Computed values

formula & symmetry & functional & result \\
\hline
Cd2Sn2AsP3 & C2 & Boltzmann equation in r²SCAN & off-diagonal share of the lattice thermal conductivity at 300 K from r2SCAN Boltzmann transport 0.40 %; max/min LTC anisotropy at 300 K (DFT-r2SCAN + BTE) 1.16; κ$_{lat}$ along the lowest-conductivity axis (T = 300 K, BTE, r²SCAN) 11.93 W/(m K); r2SCAN BTE mode-averaged phonon linewidth normalized by frequency at 300 K 0.88 %; avg. lattice thermal conductivity (LTC) at 300 K with the r2SCAN meta-GGA 12.8 W/(m K) \\
orthorhombic calcium magnesium silicide & Pnma & DFT-r2SCAN & bulk modulus K 53 GPa \\